Computed values

Formula; Space group; System; measured; Functional; Remark; Result
In4Al2B2Sb3As5; Pm; -; -; PET-OMAD-S+D3(BJ) (machine-learned potential); without LO-TO splitting; highest-frequency Γ mode without LO–TO splitting 579 cm⁻¹
ordered Si0.5Ge0.5; P-3m1; (0001) in-plane biaxial strain of -1.2%; -; PBEsol; -; strain perpendicular to the (0001) plane 0.406 %
V2Co3Cu3; C2/m; -4.5% uniaxial strain along [001], other dimensions held; -; LDA; -; density of states N(E) averaged over approximately EF ± 0.2 eV 0.605 states/eV per atom
GaNbS2Se2; Pm; -; -; LDA; doubtful: it includes the strain energy of another functional's geometry; enthalpy of formation -0.67 eV/atom
zirconium orthogermanate; I-4m2; -; -; r²SCAN; doubtful: it includes the strain energy of another functional's geometry; enthalpy of formation -2.68 eV/atom
ZrHfPtSe6; R3; -; -; PBE; -; orientationally averaged effective hole mass (harmonic average) 0.316 m_e
Li2VCo3O8; R3m; -; -; PET-OMat-S (machine-learned potential); -; "single-crystal elastic constant C44 61.58 GPa; Poisson's ratio from the Hill-averaged bulk and shear moduli 0.271; polycrystalline P-wave velocity 6.835 km s⁻¹; transverse wave speed cT in a polycrystalline solid 3.831 km s⁻¹; Debye temperature from elastic constants 599.9 K"
ordered Cd0.5Hg0.5S0.5Te0.5; Pmm2; -; -; PBE0; -; calculated VBM–CBM gap 1.22 eV
orthorhombic germanium(II) sulfide; -; at 2 gigapascals; -; PBEsol; -; "arithmetic mean of the Voigt and Reuss shear moduli 36.76 GPa; Young's modulus (Voigt–Reuss–Hill average) 89.48 GPa"
RuCo3; R-3m; (0001) in-plane biaxial strain of -1%; -; PBEsol; -; atomic volume 11.1 Å³ per atom
ordered Li0.8Na0.2F; I4/mmm; -; -; PBEsol; -; electron effective mass 0.83 m_e
Sr2HfTiO6; Amm2; -; -; WC; doubtful: it includes the strain energy of another functional's geometry; enthalpy of formation -3.33 eV/atom
Al3B5As8; Pm; -; -; LDA; doubtful: it includes the strain energy of another functional's geometry; enthalpy of formation 0.17 eV/atom
TiMoN2; P4/mmm; -; -; optB86b-vdW; -; atomic volume 9.8 Å³ per atom
Ba2Bi2O5; P2_1/c; (001) in-plane biaxial strain of -1.2%; -; BLYP; -; orientationally averaged effective hole mass (harmonic average) 1.427 m_e
FeGeSi; Fmmm; (001) in-plane biaxial strain of +1.5%; -; PBEsol; -; atomic volume 13.2 Å³ per atom
ZnGeN2; R-3m; -; -; LDA; doubtful: it includes the strain energy of another functional's geometry; enthalpy of formation -0.10 eV/atom
Zr4Nb2N3; C2/m; -; -; PBE; -; enthalpy of formation -1.13 eV/atom
LaFe2TiO6; P3m1; same cell size and shape as LaLu2TiO6; -; PBE; -; "average nearest-neighbor distance 2.077 Å; mean distance between the Fe site and its first-shell neighbors 2.184 Å"
AgInSeTe; I212121; -2.4% biaxial strain in the (001) plane, other dimensions held; -; PBE; doubtful: the gap is so narrow that the bands may be crossed or inverted; calculated direct band gap 0.035 eV
Ru3Rh; P-6m2; -0.5% biaxial strain in the (0001) plane; -; PBEsol; -; atomic volume 13.2 Å³ per atom
alpha-Ga2O3; R-3c; +2.4% uniaxial strain along [0001]; unstrained Ga2O3 (α (corundum), R-3c): smallest direct gap = 5.3 eV; GLLB-SC; -; calculated direct band gap 4.350 eV
TaWSe2Te2; P-6m2; -; -; PBE; -; density of states N(E) averaged over approximately EF ± 0.2 eV 0.509 states/eV per atom
ordered Ba0.5Sr0.5Hf0.5Ti0.5O3; Pmmm; (001) in-plane biaxial strain of +0.5%; -; PBE; -; atomic volume 13.8 Å³ per atom
ZrSe; P6_3/mmc; -; -; PBEsol; -; enthalpy of formation -1.41 eV/atom
PbMgSSe; R3m; -; -; PBEsol; -; electron effective mass 0.50 m_e
VNbO4; Cmmm; -1.2% [100] uniaxial strain; -; SevenNet-0 (machine-learned potential); -; atomic volume 11.6 Å³ per atom
Hf3Nb; Pmm2; same cell size and shape as Hf3Zr; -; PBEsol; -; "density of states N(E) averaged over approximately EF ± 0.2 eV 1.315 states/eV per atom; mean carrier speed at the Fermi energy 2.672 10⁵ m/s"
ordered InGa0.5Al0.5O3; P-6m2; -; -; HSE06@PBE; -; calculated VBM–CBM gap 3.45 eV
hcp iridium; P6_3/mmc; -; Ir (Fm-3m): bulk modulus = 362 GPa; PBE; -; incompressibility 347 GPa
ordered SrZr0.5Ti0.5O3; I4/m; (100) in-plane biaxial strain of +1.5%; -; rigid-ion Morse (force field); -; "strain energy per atom 5.703 meV atom⁻¹; average in-plane stress (tensile positive) 4.542 GPa"
NiSnNb2O8; C2/m; (001) in-plane biaxial strain of +0.5%; -; PBE; -; "length of lattice vector a 8.945 Å; b 5.951 Å; c 6.373 Å; density 4.810 g/cm³; average nearest-neighbor distance 1.883 Å; shortest O–neighbor distance in the first coordination shell 1.777 Å"